| Formula | Space group | System | Functional | Remark | Result |
|---|---|---|---|---|---|
| MgCdSSe | Pmm2 | - | HSE | - | calculated widest gap near the Fermi level 2.682 eV; calculated gap between filled and empty levels 2.682 eV |
| Sn3SeS5 | R3 | sheet, thickness of 2 layers | PBE+D3(BJ) | - | calculated smallest direct gap 1.379 eV |
| RuAl2 intermetallic | I4/mmm | Au atom occupying a Ru lattice site, 1 out of 9 | GGA-PBEsol | doubtful: the moment doesn't fit the electron count, so bands are partly filled on this k-mesh | net spin moment of the cell 0.561 μB; largest spin moment on one atom 0.093 μB |
| SnGeSb4Te8 | R-3m | - | rev-vdW-DF2 | - | calculated gap between filled and empty levels 0.162 eV |